Computed values

r²SCAN with HSE06 band edges gives the Feᵢ defect in polar orthorhombic zirconium dioxide (remark: further charges may be stable) an emission width at 300 K (electron capture at charge +3) of 0.61 eV.
r²SCAN+rVV10 with HSE06 band edges gives F on Br's site in RbAuBr4 (P21/c) (site 4e at 0.11 0.01 0.38) an emission width at 300 K (electron capture at charge +1) of 0.40 eV.
r²SCAN with HSE06 band edges gives Li vacancy in Na2Li(NH2)3 (P42/m) (remark: further charges may be stable) an emission width at 300 K (electron capture at charge 0) of 0.71 eV.
r²SCAN with HSE06 band edges predicts that Cr on Mg's site in BaMgO2 (Cmcm) has an emission width at 300 K (hole capture at charge +1) of 0.78 eV.
r²SCAN+rVV10 with HSE06 band edges gives the V_{S} defect in NbAgRb₂S₄ (Fddd, no. 70) (remark: further charges may be stable) an emission width at 300 K (electron capture at charge +1) of 0.46 eV.
r²SCAN with HSE06 band edges gives Zr on Ba's site in BaZrO3 (R-3c) (remark: further charges may be stable) an emission width at 300 K (hole capture at charge +1) of 0.61 eV.
hybrid DFT (HSE06) predicts that the Al_{Ge} defect in Ca₂Ge₇O₁₆ (P-4b2, no. 117) (4g site at (0.37, 0.87, 0)) has an emission width at 300 K (electron capture at charge 0) of 0.78 eV.
hybrid DFT (HSE06) gives the V_{O} defect in tetragonal BTO (P4mm, no. 99) (on the 1b lattice site at 0.5, 0.5, 0.04) (remark: further charges may be stable; By its imaginary polar vibration the perfect crystal would distort at 0 K, and these numbers are for the undistorted form) an emission width at 300 K (hole capture at charge +1) of 0.64 eV.
r²SCAN with HSE06 band edges gives the O_{P} defect in SnMg₂SiP₄ (I-4, no. 82) an emission width at 300 K (hole capture at charge -1) of 0.36 eV.
r²SCAN with HSE06 band edges gives the In_{Si} defect in thortveitite-type indium disilicate an emission width at 300 K (electron capture at charge 0) of 0.71 eV.
r²SCAN with HSE06 band edges predicts that the V_{O} defect in yttrium molybdate (P-42₁m, no. 113) (crystallographic site 8f, atomic coordinates (0.04, 0.81, 0.1)) (remark: further charges may be stable) has an emission width at 300 K (hole capture at charge +1) of 0.73 eV.
r²SCAN with HSE06 band edges gives interstitial O in Ca2Hf7O16 (R-3) an emission width at 300 K (electron capture at charge +1) of 0.80 eV.